Ge6SnSi3C6 (Pm), +1% biaxial strain in the (001) plane
functional: rSCAN
electron effective mass m*: 0.30 m_e

B6As5Sb (Cm), -2% biaxial strain in the (001) plane
functional: DFT (PBEsol)
electron effective mass m*: 0.30 m_e